DFT results

With r2SCAN+rVV10, we obtain for C4H8Cl3GaO (space group P21/m, #11) a 2p orbital population per C atom (occupied states) of 3.0, a centroid of the occupied C 2p PDOS (E_VBM = 0) of -3.44 eV, a 2p orbital population per O atom (occupied states) of 4.3, a centroid of the occupied O 2p PDOS (E_VBM = 0) of -3.87 eV, a 3p orbital population per Cl atom (occupied states) of 5.4 and a centroid of the occupied Cl 3p PDOS (E_VBM = 0) of -0.97 eV.

With r2SCAN+U, we obtain for BaCaCoO4 (space group P21/m) a 5p orbital population per Ba atom (occupied states) of 5.9, a centroid of the occupied Ba 5p PDOS (E_VBM = 0) of -10.80 eV, a 3d orbital population per Co atom (occupied states) of 6.7, a centroid of the occupied Co 3d PDOS (E_VBM = 0) of -4.94 eV, a 2p orbital population per O atom (occupied states) of 5.2 and a centroid of the occupied O 2p PDOS (E_VBM = 0) of -1.90 eV.

Calculations on MnNpSe3 (space group Cmcm, #63) with DFT-r2SCAN yield a 3d orbital population per Mn atom (occupied states) of 5.3, a normalized first moment of the occupied Mn 3d projected density of states about E_F of -3.38 eV, a 6d orbital population per Np atom (occupied states) of 2.2, a 5f orbital population per Np atom (occupied states) of 4.0, a normalized first moment of the occupied Np 5f projected density of states about E_F of -1.40 eV and a 4p orbital population per Se atom (occupied states) of 4.6.

Calculations on BiIn2Te3 (space group Immm, #71) with r2SCAN+rVV10 yield a 5p orbital population per In atom (occupied states) of 1.5, a 5s orbital population per Te atom (occupied states) of 1.7, a normalized first moment of the occupied Te 5s projected density of states about E_F of -11.52 eV, a 5p orbital population per Te atom (occupied states) of 4.3 and a normalized first moment of the occupied Te 5p projected density of states about E_F of -3.17 eV.

With r2SCAN+rVV10, we obtain for Sn3SeS2 (space group Immm, #71) a 5s orbital population per Sn atom (occupied states) of 1.9, a normalized first moment of the occupied Sn 5s projected density of states about E_F of -6.34 eV, a 5p orbital population per Sn atom (occupied states) of 1.7, a 4p orbital population per Se atom (occupied states) of 4.5, a normalized first moment of the occupied Se 4p projected density of states about E_F of -3.82 eV and a 3p orbital population per S atom (occupied states) of 4.6.

With DFT-r2SCAN, we obtain for Y3NiIn3Ge2 (space group P-62m, #189) a 5p orbital population per In atom (occupied states) of 2.2, a normalized first moment of the occupied In 5p projected density of states about E_F of -3.52 eV, a 4s orbital population per Ge atom (occupied states) of 1.3, a normalized first moment of the occupied Ge 4s projected density of states about E_F of -8.99 eV, a 4p orbital population per Ge atom (occupied states) of 3.0 and a normalized first moment of the occupied Ge 4p projected density of states about E_F of -2.97 eV.

Calculations on Rh2Ga (space group Pnma, #62) with DFT-r2SCAN yield a 4d orbital population per Rh atom (occupied states) of 8.3, a normalized first moment of the occupied Rh 4d projected density of states about E_F of -2.55 eV, a 4s orbital population per Ga atom (occupied states) of 1.1, a normalized first moment of the occupied Ga 4s projected density of states about E_F of -7.33 eV, a 4p orbital population per Ga atom (occupied states) of 2.1 and a normalized first moment of the occupied Ga 4p projected density of states about E_F of -3.89 eV.

With DFT-r2SCAN, we obtain for Sc4GaSnC2 (space group P-6m2, #187) a 3d orbital population per Sc atom (occupied states) of 1.7, a 4s orbital population per Ga atom (occupied states) of 1.4, a normalized first moment of the occupied Ga 4s projected density of states about E_F of -5.36 eV, a 4p orbital population per Ga atom (occupied states) of 2.3, a normalized first moment of the occupied Ga 4p projected density of states about E_F of -1.46 eV and a 5s orbital population per Sn atom (occupied states) of 1.5.

Calculations on Ba6Si2Sb (space group Immm) with DFT-r2SCAN yield a 5p orbital population per Ba atom (occupied states) of 6.0, a normalized first moment of the occupied Ba 5p projected density of states about E_F of -14.43 eV, a 3p orbital population per Si atom (occupied states) of 4.0, a normalized first moment of the occupied Si 3p projected density of states about E_F of -1.50 eV, a 5s orbital population per Sb atom (occupied states) of 1.8 and a normalized first moment of the occupied Sb 5s projected density of states about E_F of -8.90 eV.

With DFT-r2SCAN, we obtain for La4Pd12Zn (space group Im-3m, #229) a 5d orbital population per La atom (occupied states) of 2.1, a normalized first moment of the occupied La 5d projected density of states about E_F of -3.16 eV, a 4f orbital population per La atom (occupied states) of 0.2, a normalized first moment of the occupied La 4f projected density of states about E_F of -2.73 eV, a 4d orbital population per Pd atom (occupied states) of 9.3 and a normalized first moment of the occupied Pd 4d projected density of states about E_F of -3.08 eV.

Calculations on ZrPoS (space group P3m1) with r2SCAN+rVV10 yield a 4d orbital population per Zr atom (occupied states) of 2.8, a 6p orbital population per Po atom (occupied states) of 4.2, a normalized first moment of the occupied Po 6p projected density of states about E_F of -2.74 eV, a 3p orbital population per S atom (occupied states) of 4.6 and a normalized first moment of the occupied S 3p projected density of states about E_F of -4.32 eV.

With DFT-r2SCAN, we obtain for CoGa2Al6 (space group P-62m) a 3p orbital population per Al atom (occupied states) of 2.0 and a normalized first moment of the occupied Al 3p projected density of states about E_F of -4.33 eV.

With DFT-r2SCAN, we obtain for Ti2Co2PdAl5 (space group P4/mbm, #127) a 3d orbital population per Ti atom (occupied states) of 2.9, a normalized first moment of the occupied Ti 3d projected density of states about E_F of -1.85 eV, a 3d orbital population per Co atom (occupied states) of 8.0, a normalized first moment of the occupied Co 3d projected density of states about E_F of -1.89 eV, a 4d orbital population per Pd atom (occupied states) of 9.3 and a normalized first moment of the occupied Pd 4d projected density of states about E_F of -3.78 eV.

With DFT-r2SCAN, we obtain for Mo2RuSi (space group Immm, #71) a 4d orbital population per Mo atom (occupied states) of 5.3, a normalized first moment of the occupied Mo 4d projected density of states about E_F of -3.23 eV, a 4d orbital population per Ru atom (occupied states) of 7.4, a normalized first moment of the occupied Ru 4d projected density of states about E_F of -3.26 eV, a 3p orbital population per Si atom (occupied states) of 2.7 and a normalized first moment of the occupied Si 3p projected density of states about E_F of -4.67 eV.

With DFT-r2SCAN, we obtain for Bi2Sn2O7 (space group Cc, #9) a 6s orbital population per Bi atom (occupied states) of 1.8, a centroid of the occupied Bi 6s PDOS (E_VBM = 0) of -8.08 eV, a 6p orbital population per Bi atom (occupied states) of 1.3, a centroid of the occupied Bi 6p PDOS (E_VBM = 0) of -3.54 eV, a 5s orbital population per Sn atom (occupied states) of 0.6 and a centroid of the occupied Sn 5s PDOS (E_VBM = 0) of -6.60 eV.

With DFT-r2SCAN, we obtain for Y7Au3 (space group P63mc) a 4d orbital population per Y atom (occupied states) of 2.1, a normalized first moment of the occupied Y 4d projected density of states about E_F of -1.48 eV, a 5d orbital population per Au atom (occupied states) of 9.5 and a normalized first moment of the occupied Au 5d projected density of states about E_F of -5.27 eV.